First-principles data

compound, space group, system, functional, remark, result
O vacancy in the vicinity of the a-HfO₂/a-La₂O₃ interface, -, "3.2 Å into the amorphous HfO2 from interface 1, at a site bonded to 4 Hf, Fermi level at the VBM of amorphous La2O3, against O2 molecules", DFT-r2SCAN, one site in one model; the defect moves or rebonds away from this site; not converged with the cell's size; a lower structure may be missing; not checked against measurements, "formation energy, charge state +2 -0.17 eV"
C on Hf's site near the interface of amorphous HfO2 on amorphous SiO2, -, "0.1 Å into the amorphous SiO2 from interface 2, at a site bonded to 7 O", DFT-HSE06, one site in one model; this method missed its lab check, "A_iso(17O) of the atom with the highest spin population, q = +1 -47.6 MHz"
"aqueous cleavage of the In-O bond of In(OH)2(H2O)-OZn(OH)(H2O)2 (a cluster model of an oxide of In, Ga, Zn or Sn, such as IGZO or ITO) by water", -, "3 further explicit waters, in pure water, hydrolysis", LC-ωPBE-D3(BJ)/SMD//B3LYP-D4, "this method missed its lab check; includes the metal's uptake of water; the metal may hold too few waters; forms with a further bridge, which can be much lower, were left out", free energy barrier to In–O bond breaking measured from the isolated reactants at 25 °C 28.0 kJ/mol; ΔG(separated reactants → product complex) at 25 °C 3.5 kJ/mol
"(0001) surface of α-Al₂O₃, hydroxylated with 15.3 bridging OH per nm²", -, "reaction O-H* + InEt3 → O-InEt2* + C2H6 (first ligand exchange), 1.37 nm² cell", transition-state theory on r2SCAN+rVV10, this method missed its lab check on barriers, base-10 logarithm of the forward reaction rate constant (s⁻¹) from the adsorbed complex at 100 °C 0.1; base-10 logarithm of the forward reaction rate constant (s⁻¹) from the adsorbed complex at 200 °C 2.8; base-10 logarithm of the forward reaction rate constant (s⁻¹) from the adsorbed complex at 300 °C 4.5; base-10 logarithm of the forward reaction rate constant (s⁻¹) from the adsorbed complex at 400 °C 5.7
S on Se's site beside a vacancy of Se in the same plane in free-standing monolayer 2H-WSe2, -, -, rev-vdW-DF2, such values missed their lab check, acceptor level (1-/0) above Ev 1.48 eV; acceptor level (1-/0) below Ec 0.12 eV; ε(0/-1) vs. vacuum -3.83 eV
tetragonal (P42/nmc) ZrO2 with Zn on 6.25% of the cation sites and W on 6.25% of the cation sites, -, "stress-free, one quasi-random Zr28Zn2W2O64 cell", DFT-HSE06, "not checked against measurements; the tetragonal cell is distorted, and is tetragonal only on average", average ion-clamped dielectric constant ε∞ 4.69
the gas-phase protolysis ScClF2 + HF → ScF3 + HCl, -, -, ωB97X-D3(BJ), -, new Sc–F bond length in the first product 1.85 Å; Mayer bond order (MBO) of the newly formed Sc–F bond in the first product 0.88; Hirshfeld charge of Sc in the first product 0.99 e; newly formed H–Cl bond distance in product 2 1.28 Å; Mayer bond index for the H-Cl bond formed in the second product 0.99
"Pca2₁ Hf₀.₅Zr₀.₅O₂ with 3.12% Zn on cation sites, compensated by vacancies on 1.56% of O sites", -, "clamped to the polar phase's (001) plane at 0% biaxial strain, in its own lowest orientation, one quasi-random Zr16Hf15ZnO63 cell", r2SCAN+rVV10, -, effective CN of Zn 5.0; mean bond distance of Zn to its bonded neighbours 2.086 Å; effective CN of Hf 6.7; mean bond distance of Hf to its bonded neighbours 2.127 Å; effective CN of Zr 6.7; mean bond distance of Zr to its bonded neighbours 2.143 Å
V_O+H complex in a-InGaO with In:Ga = 1:5, -, mean over sites, DD-PBE0 + transition-state theory with r2SCAN prefactors, a learned potential made the glass; not checked against measurements, "log10 rate constant (s⁻¹) at 250 °C for transfer of H from metal to oxygen forming OH, lowest-barrier path, charge state +1 0.7"
alpha-As₂Te₃, C2/m, "K_As defect, on the 4i site with 3 Te neighbours at a mean 2.67 Å", DD-RSH-CAM, -, nearest-neighbor K-Te distance (charge state 0) 3.29 Å; displacement of K from the lattice site in charge state 0 0.63 Å; nearest-neighbor K-As distance (charge state -2) 3.20 Å; displacement of K from the lattice site in charge state -2 0.91 Å
inward diffusion of H at the Si-terminated Mo3Si(110) surface, -, "the most weakly bound atom of an adsorbed layer of 10.3 H atoms/nm² (7 per cell), with the others left on the surface, from its most stable site up to 2.15 Å deep to that 2.15 to 4.3 Å deep, no tunneling", RPBE + harmonic transition-state theory on rescaled rev-vdW-DF2 geometries and vibrations, not checked against measurements, log₁₀(k/s⁻¹) at 200 °C 5.0; log₁₀(k/s⁻¹) at 300 °C 6.4; log₁₀(k/s⁻¹) at 400 °C 7.5
dissociation of adsorbed Al(CH₃)₂Cl into adsorbed Al(CH₃)₂ and Cl on CH₂CHCH₂-precovered Al/Ir-terminated IrAl(110) (2.9 CH₂CHCH₂/nm²), -, 1.02 nm² cell, rev-vdW-DF2, "this method missed its lab check on clean surfaces' barriers; the layer rearranges into a higher form than its reference, and a lower one may exist; the clean surface's value is doubtful", ΔETS relative to the clean surface (gas-phase reference for both) 0.91 eV